Compound & Space group & System & Functional & Lattice strain perpendicular to the (0001) planes [%] \\
\hline
NbW2C2N & P3m1 & +3% biaxial strain in the (0001) plane & DFT-LDA & -1.076 \\
trigonal ordered In0.5Al0.5N & P3m1 & -0.5% equibiaxial strain in (0001) & DFT (PBEsol) & 0.289 \\